DFT results

## Sc10B2Cl15 in P-1
r2SCAN results
NN Sc–B separation: 2.29 Å
NN Sc–Cl separation: 2.52 Å

## rhombohedral AlAu₄Cu₂Y in R3̄m
r2SCAN results
NN Au–Al separation: 2.59 Å
NN Cu–Au separation: 2.63 Å
NN Y–Au separation: 2.99 Å

## K3Er2TmO6 in C2/m
r2SCAN results
NN Tm–O separation: 2.26 Å
NN Er–O separation: 2.27 Å
NN K–O separation: 2.76 Å

## orthorhombic F₁₁Hf₂Sr in Ibam
r2SCAN results
NN Hf–F separation: 2.00 Å
NN Sr–F separation: 2.49 Å

## LaIr6Ge3Si in P-6m2
r2SCAN results
NN Ir–Si separation: 2.43 Å
NN Ir–Ge separation: 2.48 Å
NN La–Ge separation: 3.12 Å

## orthorhombic Mg₅Pd₂Sn₂ in Cmce
r2SCAN results
NN Mg–Pd separation: 2.53 Å
NN Mg–Sn separation: 3.05 Å

## ThIn in Pbcm
r2SCAN results
NN In–In separation: 3.06 Å
NN Th–In separation: 3.17 Å
NN Th–Th separation: 3.26 Å

## orthorhombic BaNiO₅Tm₂ in Immm
r2SCAN+U results
NN Ni–O separation: 1.87 Å
NN Tm–O separation: 2.20 Å
NN Ba–O separation: 2.84 Å

## monoclinic AlMnO₈Pa₂ in C2/m
r2SCAN results
NN Al–O separation: 1.85 Å
NN Mn–O separation: 1.87 Å
NN Pa–O separation: 2.05 Å

## monoclinic Br₄F₆Ru in P2₁/c
r2SCAN+rVV10 results
NN Ru–F separation: 1.85 Å
NN Br–Br separation: 2.26 Å

## hexagonal PtSe₂Zr₆ in P6̄2m
r2SCAN results
NN Zr–Pt separation: 2.68 Å
NN Zr–Se separation: 2.84 Å

## triclinic Cl₂Ni₅O₁₂Se₄ in P1̄
r2SCAN+U results
NN Se–O separation: 1.66 Å
NN Ni–O separation: 2.00 Å
NN Ni–Cl separation: 2.33 Å